| crystal | system | theory | remark | initial-state contribution to the O 1s binding energy shift from the average over O atoms in the defect-free film [eV] | initial-state O 1s core-level shift (CLS) from the same atom's binding energy in the pristine structure [eV] |
|---|---|---|---|---|---|
| InGaZnO4 in a low-density amorphous state at 4.75 g/cm³ | O atom (bonded to 1 In, 1 Ga and 2 Zn; 2.62 Å from the defect) at an O vacancy holding one H (charge -1; as H on metal; the missing O was bonded to 1 In, 1 Ga and 2 Zn; nearest metals Zn at 1.7 Å, Ga at 2.0 Å, Zn at 2.3 Å, In at 2.5 Å and Zn at 3.2 Å) | r2SCAN meta-GGA | not checked against measurements; a learned potential made the glass; it may ionize in a larger cell; metals trap two of the electrons, and in HSE06 such forms are almost never as stable as charge +1; without the cell's charged background, about 0.2 eV higher per unit of positive charge; with the core hole its sign may differ | 0.05 | -0.01 |